According to r²SCAN, a (11-3)-oriented CaPd3Si2 surface (C2/m) has a work function Φ of 4.20 eV. According to phonons alone in r2SCAN, at 300 K, MoRh2 (Pnma) has an electron MFP at 300 K (r²SCAN, incl. SOC correction if any) of 8.1 nm and a r2SCAN electron-phonon resistivity at 300 K, SOC-corrected where applicable of 23.09 μΩ·cm.